Calculations on hexagonal BaMg3S4 (space group P63/mmc) with GGA-PBEsol yield an atomic volume of 20.3 Å^3/atom.
With GGA-PBEsol, we obtain for cubic Ti6Ga2O (space group Fm-3m) an atomic volume of 14.4 Å^3/atom.
With r2SCAN+D3(BJ), we obtain for tetragonal As3S3O2 (space group I4/mmm) an atomic volume of 15.9 Å^3/atom.
With r2SCAN+D3(BJ)-ATM, we obtain for trigonal sodium chlorostannate (space group P-31m) an atomic volume of 24.6 Å^3/atom.